First-principles data

formula; functional; remark; electron barrier height [eV]; hole barrier height [eV]
YZn (110)/SrCu2O2 (100); r2SCAN+rVV10 with HSE06 band edges; this method failed a lab check: a barrier's change between two metals on one substrate; 0.94; 2.16